Formula; Space group; Method; Remark; Result
Sr2Mg2SiGe; P21/m; DFT (PBEsol); -; "electronic density of states near the Fermi level (within about 0.4 eV) 0.168 states/eV per atom; relative energy vs. P4mm ordering -0.035 meV atom⁻¹"
Y2ScGaN4; C2/m; DFT (PBEsol); without LO-TO splitting; top zone-centre optical mode 597 1/cm